Q: What does r2SCAN+U give for Bi₂MgNiO₆ [P2₁/c]?
A: The magnitude of ms(Ni) with SOC is 1.67 Bohr magnetons.

Task: estimate the r2SCAN+U+rVV10 result for Mn₃GeI₈ [R3̄m].
Answer: magnitude of ms(Mn) with SOC 4.63 Bohr magnetons

Task: estimate the DFT-r2SCAN result for Ba₂EuIrO₆ [C2/m].
Answer: magnitude of ms(Eu) with SOC 6.00 Bohr magnetons, magnitude of ms(Ir) with SOC 0.83 Bohr magnetons, magnitude of ms(O) with SOC 0.13 Bohr magnetons and total spin moment (SOC included) 4.15 μB per formula unit

Task: estimate the DFT-r2SCAN result for Mg₄VPt₁₅ [P4/mmm].
Answer: magnitude of ms(V) with SOC 1.07 Bohr magnetons

Task: estimate the DFT-r2SCAN result for Y2FePt3Ge4 [P-4m2].
Answer: magnitude of ms(Fe) with SOC 2.83 Bohr magnetons

Q: What does r2SCAN+U give for Rb₄U₃NbO₁₂ [Im3̄m]?
A: The magnitude of ms(U) with SOC is 0.85 Bohr magnetons.

Q: What does r2SCAN+rVV10 give for Rb₂CaNpTe₄ [P2/m]?
A: The magnitude of ms(Np) with SOC is 3.11 Bohr magnetons.

Q: What does DFT-r2SCAN give for Fe₂Pt [C2/m]?
A: The magnitude of ms(Pt) with SOC is 0.45 Bohr magnetons and the total spin moment (SOC included) is 6.31 μB per formula unit.

Q: What does r2SCAN+U give for CsPbNpCl₆ [Imma]?
A: The magnitude of ms(Np) with SOC is 3.56 Bohr magnetons.

Q: What does DFT-r2SCAN give for Na₄TlCe₃S₈ [R3̄m]?
A: The magnitude of ms(Ce) with SOC is 0.74 Bohr magnetons and the total spin moment (SOC included) is 0.71 μB per formula unit.

Q: What does DFT-r2SCAN give for CuTiTaS₄ [Imma]?
A: The magnitude of ms(Ti) with SOC is 0.48 Bohr magnetons.

Q: What does DFT-r2SCAN give for MnPdPt₂ [I4/mmm]?
A: The magnitude of ms(Mn) with SOC is 4.06 Bohr magnetons and the magnitude of ms(Pd) with SOC is 0.18 Bohr magnetons.

Task: estimate the DFT-r2SCAN result for La₂CeNpN₄ [P2/m].
Answer: magnitude of ms(Ce) with SOC 0.48 Bohr magnetons and magnitude of ms(Np) with SOC 2.57 Bohr magnetons

Q: What does r2SCAN+U give for PbBiFeTiO₆ [Imm2]?
A: The magnitude of ms(Fe) with SOC is 3.76 Bohr magnetons.

Task: estimate the r2SCAN+U result for Pu(PO₄)F [Pnma].
Answer: magnitude of ms(Pu) with SOC 3.38 Bohr magnetons and total spin moment (SOC included) 3.85 μB per formula unit

Q: What does DFT-r2SCAN give for CmIr₃P [I4mm]?
A: The size of the spin moment μS per curium atom with spin-orbit interaction included is 6.54 Bohr magnetons and the total spin moment (SOC included) is 6.57 μB per formula unit.